DFT results

## low-density amorphous structure of InGaZnO$_{4}$ at 4.75 grams per cubic centimetre, Ga atom (bonded to 4 O at 1.81 to 1.95 Å) (the higher in coupling of 2 such), defect-free, quenched sample 4
LAK on r2SCAN geometries results
remark: such values missed their lab check; a learned potential made the glass
gallium-71 quadrupolar coupling C_Q: 24.1 MHz